According to r2SCAN+rVV10 shifted to the HSE06 gap, C10H12S4 [P-1] has a RI at 589 nm (26° from the c axis) of 1.68, a refractive index n along b* at 589 nm of 2.09 and a n(589 nm) at 36° from the a axis of 2.26.
At the r2SCAN+rVV10 shifted to the HSE06 gap level, Cl8RbTl2U [P2/m] shows a n(589 nm) at 7° from the a axis of 1.90, a refractive index along the b axis at 589 nm of 1.95 and a refractive index approximately perpendicular to (001) at a wavelength of 589 nm of 2.24.